| formula | space group | functional | heat of formation [eV/atom] |
|---|---|---|---|
| MgLaAg2Ga2 | P-3m1 | HSE06 | -0.41 |
| Lu2Sn2O7 | C2/m | r2SCAN+D3(BJ)-ATM | -2.68 |